Computed values

otherwise hydrogen-covered silicon (111) face, band of the Ge-H stretch of GeH bonded to three Si (one mode per cell) at the reacting site before the step Cl* + H* → HCl(g) (at two neighbouring top atoms (Ge-Cl and Ge-H)), cell area 1.2 nm² by r²SCAN+rVV10 -> harmonic frequency 2078 1/cm, anharmonic frequency (Morse estimate) 1999 1/cm, ν̃_harm with H replaced by ²H 1479 1/cm
otherwise hydrogen-covered germanium (110) face, band of the wag of H bonded to B and Ge (mixed with the rock of BH2 bonded to two Ge; twist of BH2 bonded to two Ge; one mode per cell) at the reacting site after the step B2H6(g) → BH3* + BH3(g) (at two bonded surface atoms (bare Ge and bare Ge)), cell area 1.4 nm² by rev-vdW-DF2 (remark: the product may have lower forms) -> harmonic frequency 379 1/cm
zincblende Si₀.₅Ge₀.₅, (Oᵢ–Sb_Si) defect complex, an ordered alloy, charge -1, Cs symmetry, local vibrational mode: the 7th highest of 8, in a phonon gap by DFT (r2SCAN) (remark: its lab check passed, but had no case like this) -> harmonic vibrational frequency 287 1/cm, harmonic vibrational frequency with ¹⁸O substituted for ¹⁶O at the defect O atom 282 1/cm
adsorbate-free Ir(111), band of the antisymmetric C-H stretch of CH2 bonded to two C (2 modes per cell) at the reacting site after the step Ru(EtCp)2 → C14H17Ru* + H* (Ru(EtCp)2 dissociates at a C-H bond of an ethyl's CH3), cell area 1.0 nm² by DFT (PBEsol) (remark: such values missed their lab check in r2SCAN+rVV10; the product may have lower forms) -> harmonic vibrational frequency (intensity-weighted average) 2939 1/cm
zinc-blende GaP in F-43m, N on P's site next to O on P's site, charge +1, Cs symmetry, local vibrational mode: the 2nd highest of 6 by PBEsol at r²SCAN's lattice -> harmonic wavenumber for a supercell of 64 lattice sites with single-k-point sampling 457 1/cm
α-cristobalite SiO₂(101) surface with 4.9 single silanol groups per nm², band of the O-H stretch of hydrogen-bonded OH bonded to Si (the higher in wavenumber of 2 such; one mode per cell) at the reacting site after the step O-H* + Mo(NMe2)4 → O-Mo(NMe2)3* + HNMe2, cell area 1.6 nm² by r²SCAN+rVV10 (remark: such values missed their lab check in r2SCAN+rVV10; the product may have lower forms) -> harmonic frequency 3544 1/cm, ν̃_harm with H replaced by ²H 2583 1/cm
amorphous InGaZnO4 with 6.9 OH per nm², band of the O-H stretch of weakly hydrogen-bonded OH bonded to Ga and In (one mode per cell) at the reacting site after the step O-SiH2(NEt2)* + H2O → O-SiH2(OH)* + HNEt2 (earlier: SiH2(NEt2)2 binds at O-H and loses NEt2 as HNEt2), 1.2 nm² cell by rev-vdW-DF2 (remark: such values missed their lab check in r2SCAN+rVV10; one small patch, and a learned potential made the glass; the product may have lower forms) -> harmonic frequency 3555 1/cm
argutite (GeO₂), (V_O–Si_Ge) defect complex, charge 0, C2v symmetry, local vibrational mode: the 2nd highest of 2, in a phonon gap by DFT (r2SCAN) (remark: its lab check passed, but had no case like this; may lie within the host's longitudinal optical band) -> harmonic vibrational frequency 484 1/cm
hydroxylated monoclinic HfO2(-111), with 2.3 terminal OH and 2.3 bridging OH per nm², band of the skeletal bend at C bonded to Mo and O (mixed with the skeletal bend at Mo bonded to five C and O; skeletal bend at O bonded to C and Hf; the highest in wavenumber of 4 such; 2 modes per cell) at the reacting site after the step Mo(CO)6 → Mo(CO)5* + CO, 1.3 nm² cell by r²SCAN+rVV10 (remark: such values missed their lab check in r2SCAN+rVV10; the product may have lower forms) -> harmonic vibrational frequency (intensity-weighted average) 548 1/cm, ν̃_harm with H replaced by ²H 548 1/cm
adsorbate-free Cu(111), band of the S-C stretch of CH2 bonded to C and S (one mode per cell) at the reacting site after the step EtSH → SEt* + H* (EtSH dissociates at a bond to H), cell area 0.9 nm² by DFT (PBEsol) (remark: such values missed their lab check in r2SCAN+rVV10; the product may have lower forms) -> harmonic frequency 604 1/cm
wurtzite GaN, (Nᵢ–B_Ga) defect complex, charge +3, Cs symmetry, local vibrational mode: the 2nd highest of 13 by DFT (r2SCAN) -> harmonic vibrational frequency 1166 1/cm, harmonic local-mode frequency with boron-10 substituted for the defect's boron-11 atom 1205 1/cm
2H-WS2 in P63/mmc, N on S's site next to a vacancy of S, 2H polytype, at the measured lattice, charge -1, C1 symmetry, local vibrational mode: the highest of 4, mainly a stretch of W-N by DFT (r2SCAN) -> harmonic vibrational frequency 617 1/cm, harmonic wavenumber after ¹⁴N → ¹⁵N isotopic substitution at the defect N atom 598 1/cm